Computed values

Crystal, Symmetry, System, Functional, Remark, Result
Y2CrMnO6, P2_1/c, "V_Y (q = 0), 40-atom cell", HSE06, not the ground state; doubtful: the result may owe much to the strain of another method's geometry, calculated widest gap near the Fermi level 0.663 eV; calculated gap between filled and empty levels 0.305 eV
BeCu2GeSe4, I-42m, "Sb substituting for Se, 1 in 16", r²SCAN, -, lattice constant a 5.400 Å; lattice constant c 11.30 Å; mean distance from the doped site to its 4 nearest neighbours 2.505 Å; change in volume per atom 1.460 %